Computed values

tantalum(III) nitride [P-6m2], F bound to the Ta vacancy, F next to 2 Ta and 4 N by r2SCAN+rVV10 on rescaled r2SCAN geometries (remark: not checked against measurements) -> binding energy of interstitial F to the vacancy (positive if they attract, without zero-point energy) 3.50 eV, binding energy of interstitial F to the vacancy (positive if they attract, with zero-point energy from r2SCAN) 3.52 eV
tantalum heminitride [P-31m], F bound to the Ta vacancy, F next to 3 Ta and 3 N by r2SCAN+rVV10 on rescaled r2SCAN geometries (remark: not checked against measurements) -> binding energy of interstitial F to the vacancy (positive if they attract, without zero-point energy) 2.56 eV, binding energy of interstitial F to the vacancy (positive if they attract, with zero-point energy from r2SCAN) 2.58 eV
RhAl [Pm-3m], F trapped at a vacancy of Al, F next to 8 Rh and 6 Al by PBEsol on rescaled r2SCAN geometries (remark: not checked against measurements) -> binding energy of interstitial F to the vacancy (positive if they attract, without zero-point energy) 1.76 eV, binding energy of interstitial F to the vacancy (positive if they attract, with zero-point energy from r2SCAN) 1.80 eV
IrO2 [P42/mnm], F trapped at a vacancy of Ir, F next to 2 Ir and 1 O, host O displaced off the lattice sites by PBEsol on rescaled r2SCAN geometries (remark: not checked against measurements) -> binding energy of interstitial F to the vacancy (positive if they attract, without zero-point energy) 1.15 eV, binding energy of interstitial F to the vacancy (positive if they attract, with zero-point energy from r2SCAN) 1.16 eV
nickel monosilicide [Pnma], F bound to the Si vacancy, F next to 3 Ni by PBEsol on rescaled r2SCAN geometries (remark: not checked against measurements) -> binding energy of interstitial F to the vacancy (positive if they attract, without zero-point energy) 2.44 eV, binding energy of interstitial F to the vacancy (positive if they attract, with zero-point energy from r2SCAN) 2.47 eV
cobalt monosilicide [P2_13], F bound to the Si vacancy, F next to 6 Co and 3 Si by PBEsol on rescaled r2SCAN geometries (remark: not checked against measurements) -> binding energy of interstitial F to the vacancy (positive if they attract, without zero-point energy) 3.46 eV, binding energy of interstitial F to the vacancy (positive if they attract, with zero-point energy from r2SCAN) 3.50 eV
zirconium(III) nitride [Fm-3m], F bound to the Zr vacancy, F next to 3 Zr and 4 N by r2SCAN meta-GGA (remark: not checked against measurements) -> binding energy of interstitial F to the vacancy (positive if they attract, without zero-point energy) 1.40 eV, binding energy of interstitial F to the vacancy (positive if they attract, with zero-point energy) 1.42 eV
tantalum disilicide [P6_222], F bound to the Si vacancy, F next to 1 Si and 1 Ta by r2SCAN+rVV10 on rescaled r2SCAN geometries (remark: not checked against measurements) -> binding energy of interstitial F to the vacancy (positive if they attract, without zero-point energy) 2.81 eV, binding energy of interstitial F to the vacancy (positive if they attract, with zero-point energy from r2SCAN) 2.83 eV
W [Pm-3n], F trapped at a vacancy, the lowest of the inequivalent W sites, F next to 3 W by r2SCAN+rVV10 on rescaled r2SCAN geometries (remark: not checked against measurements) -> binding energy of interstitial F to the vacancy (positive if they attract, without zero-point energy) 3.41 eV, binding energy of interstitial F to the vacancy (positive if they attract, with zero-point energy from r2SCAN) 3.42 eV
ruthenium monoaluminide [Pm-3m], F bound to the Al vacancy, F next to 2 Al and 2 Ru, one Ru atom moved from its own site to a site of Al by r2SCAN+rVV10 on rescaled r2SCAN geometries (remark: not checked against measurements; the lone vacancy reconstructs, with one Ru atom moved from its own site to a site of Al) -> binding energy of interstitial F to the vacancy (positive if they attract, without zero-point energy) 3.18 eV, binding energy of interstitial F to the vacancy (positive if they attract, with zero-point energy from r2SCAN) 3.20 eV
scandium trialuminide [Pm-3m], F bound to the Al vacancy, F next to 1 Al and 2 Sc by RPBE on rescaled r2SCAN geometries (remark: not checked against measurements) -> binding energy of interstitial F to the vacancy (positive if they attract, without zero-point energy) 1.17 eV, binding energy of interstitial F to the vacancy (positive if they attract, with zero-point energy from r2SCAN) 1.17 eV
CuAl2 [I4/mcm], F trapped at a vacancy of Al, F next to 2 Al by PBEsol on rescaled r2SCAN geometries (remark: not checked against measurements) -> binding energy of interstitial F to the vacancy (positive if they attract, without zero-point energy) 0.62 eV, binding energy of interstitial F to the vacancy (positive if they attract, with zero-point energy from r2SCAN) 0.63 eV